## Ru(0001) whose terrace holds 4.0 Cl atoms per nm², etch step *RuOCl2 + *Cl → RuOCl3(g) (the Ru is an adatom, and takes Cl from the terrace), 1.01 nm² surface cell
rev-vdW-DF2//r2SCAN+rVV10 results
remark: not checked against measurements; the saddle may be that of another motion
activation barrier: 0.54 eV
reverse barrier (from the adsorbed products): 0.13 eV

## one F atom replacing one O atom in amorphous In-Ga-Zn oxide (In:Ga:Zn atomic ratio 4:2:3), original O-site coordination: 1 Zn + 3 In at 1.94, 2.12, 2.24 and 2.28 Å, respectively
HSE06 results
remark: a learned potential made the glass; not checked against measurements; one site in one model
reaction energy of filling the O vacancy (negative if favourable) (from ½F2, charge 0 when empty and +1 when filled, Fermi level at the conduction band minimum): -4.48 eV
reaction energy of filling the O vacancy (negative if favourable) (from ½F2, charge +2 when empty and +1 when filled, Fermi level at the conduction band minimum): -4.51 eV

## P42/nmc tetragonal Hf0.5Zr0.5O2, Gd on 6.25% of cation sites, compensating O vacancies on 1.56% of O sites, Hf15Zr15Gd2O63 SQS supercell, one configuration, matched to the polar phase's (111) plane at +1% biaxial strain, own lowest-energy orientation
r2SCAN+rVV10 results
remark: the tetragonal cell is distorted, and is tetragonal only on average
volume per cation site: 34.00 Å³
mean in-plane stress (positive if tensile): 1.6 GPa

## wurtzite AlN with Ca on 16.7% of the cation sites and Ti on 16.7% of the cation sites, (0001) film at +3% biaxial strain, one quasi-random Al32Ca8Ti8N48 cell
r2SCAN+rVV10 results
mean Bader charge of Al: 2.48 e
mean Bader charge of Ca: 1.45 e
mean Bader charge of Ti: 2.03 e
mean Bader charge of N: -2.23 e